Compound & Symmetry & Theory & Plasma energy [eV] & Root-mean-square Fermi velocity [×10⁵ m/s] & ρ$_{0λ}$ product [×10⁻¹⁶ Ω m²] & min. plasma freq. [eV] & Highest plasma frequency ω$_{p}$ in any direction [eV] & Product of bulk resistivity and mean free path (ρ$_{0λ}$) along the optimal axis [×10⁻¹⁶ Ω m²] \\
\hline
SrCa$_{4}$La & P4/mmm & r2SCAN & 2.33 & 3.25 & 31.6 & 1.50 & 2.66 & 24.9 \\
Sc$_{4}$PtC$_{2}$ & Cmcm & r2SCAN & 2.67 & 2.63 & 23.2 & 1.60 & 3.88 & 14.6 \\
Sc$_{11}$Si$_{10}$ & I4/mmm & r2SCAN & 1.32 & 1.39 & 43.7 & 1.13 & 1.40 & 38.0 \\
CdPd$_{2}$PtO$_{6}$ & Cmmm & r2SCAN & 0.56 & 1.19 & 225 & 0.22 & 0.87 & 111 \\
Ni$_{5}$RhIn$_{3}$Sn$_{3}$ & Pmm2 & r2SCAN & 4.70 & 5.34 & 13.3 & 2.66 & 6.89 & 7.04 \\
YSc$_{2}$PtGa$_{3}$Ge$_{2}$ & Amm2 & r2SCAN & 3.05 & 3.87 & 22.8 & 2.90 & 3.27 & 21.4 \\
SmRh$_{4}$B$_{4}$ & P4$_{2}$/nmc & r2SCAN & 3.67 & 3.51 & 14.1 & 2.82 & 4.02 & 12.2 \\
V$_{2}$IrC & R3m & r2SCAN & 4.03 & 4.20 & 15.1 & 2.67 & 4.56 & 12.9 \\